{"formula": "orthorhombic tridymite (silica)", "sg": "No. 20", "xc": "HSE06@PBE", "computed band gap [eV]": 7.3, "experiment": "SiO2 (hexagonal, P3121): band gap 8.9 eV (direct)"}
{"formula": "CoRh2O4", "sg": "Fd-3m", "xc": "PBE", "net magnetic moment [μB per atom]": 0.4}
{"formula": "Ga3AlN4", "sg": "P3m1", "case": "O substituting for N (site 3 of 4), 1 in 16", "xc": "PBE", "lattice constant a [Å]": 3.207, "lattice constant c [Å]": 10.45, "mean distance from the doped site to its 4 nearest neighbours [Å]": 2.034, "change in volume per atom [%]": 1.336}
{"formula": "In₃AlGa₂N₆", "sg": "No. 157", "xc": "GFN1-xTB (tight binding)", "transverse speed of sound in a polycrystal [km/s]": 2.572, "elastic Debye temperature [K]": 348.1}
{"formula": "tetragonal strontium magnesium tungstate(100) slab", "case": "5.6 Å thin film", "xc": "LDA", "electron affinity [eV]": 2.3}
{"formula": "monoclinic Nb₆C₅(110) slab", "sg": "No. 12", "case": "4.5 Å thin film", "xc": "BLYP", "remark": "doubtful: it includes the strain energy of another functional's geometry", "surface energy [J/m²]": 2.3}
{"formula": "SiC (silicon carbide)", "sg": "No. 187", "case": "isolated sheet, 2-layer stack", "xc": "PBEsol", "computed band gap [eV]": 2.0, "experiment": "bulk SiC (phase not stated): band gap 2.3 eV (298 K, one of two polymorphs)"}
{"formula": "ZrTiSi₂(010) slab", "sg": "No. 26", "case": "5.1 Å thin film", "xc": "PBEsol", "density of states within about 0.2 eV of the Fermi level [states/eV per atom]": 1.177}
{"formula": "ZrTiSe₄", "sg": "No. 10", "case": "isolated sheet, 1-layer", "xc": "LDA", "remark": "doubtful", "work function [eV]": 5.5}
{"formula": "WC-type niobium nitride(112̄0) slab", "case": "10.3 Å thin film", "xc": "PBEsol", "work function [eV]": 4.1, "experiment": "NbN (phase not stated): work function 3.92 eV"}
{"formula": "MoGe2", "sg": "Pnma", "case": "(010) surface, 3.5 Å film", "xc": "PBE", "density of states within about 0.2 eV of the Fermi level [states/eV per atom]": 0.695}
{"formula": "SnGeSi", "sg": "P3m1", "xc": "TPSS", "density of states within about 0.4 eV of the Fermi level [states/eV per atom]": 0.046}
{"formula": "Pb2SSe", "sg": "R-3m", "case": "(11-20) surface, 6.4 Å film", "xc": "r2SCAN", "remark": "doubtful: it includes the strain energy of another functional's geometry", "surface energy [J/m²]": 0.6}
{"formula": "InGaSb₂", "sg": "No. 31", "xc": "r2SCAN", "volume [Å³ per atom]": 32}
{"formula": "NaSc2AgO4", "sg": "C2/m", "case": "(010) surface, 4.8 Å film", "xc": "LDA", "ionization potential [eV]": 4.2}
{"formula": "Al₄In₂TeSe₃S₂", "case": "isolated sheet", "xc": "LDA", "remark": "doubtful", "ionization potential [eV]": 6.2}
{"formula": "cubic Laves phase MgZn₂", "case": "neutral vacancy on the Zn sublattice, magnesium-rich, 24 atoms/cell", "xc": "LDA", "remark": "doubtful", "formation energy [eV]": 0.7}
{"formula": "MgS (magnesium sulfide)", "case": "film, in (001) orientation,, around 10 Å in thickness", "xc": "HSE06@PBE", "electron affinity [eV]": 2.3}
{"formula": "Fe₂PtPd(100) slab", "sg": "No. 139", "case": "7.6 Å thin film", "xc": "r2SCAN+rVV10", "work function [eV]": 4.8}
{"formula": "GeBi2Sb2Te7", "sg": "P3m1", "case": "Sn substituting for Sb (site 1 of 2), 1 in 6", "xc": "rVV10", "substitution energy [eV]": -0.1}
{"formula": "CsSbO₃", "sg": "No. 221", "xc": "r2SCAN", "longitudinal speed of sound in a polycrystal [km/s]": 6.178, "transverse speed of sound in a polycrystal [km/s]": 3.821, "elastic Debye temperature [K]": 518.8}
{"formula": "Sc2Zn2InGaO8", "sg": "Cm", "case": "neutral Sc vacancy (site 2 of 2), 28-atom cell, from the pure elements", "xc": "PBEsol", "formation energy [eV]": 11.7}
{"formula": "Co2NiCu2", "sg": "P3m1", "xc": "PBEsol", "lattice constant a [Å]": 2.473, "lattice constant c [Å]": 20.30}
{"formula": "Cu", "sg": "Fm-3m", "case": "neutral Cu vacancy, 27-atom cell", "xc": "RPBE", "density of states within about 0.4 eV of the Fermi level [states/eV per atom]": 0.258}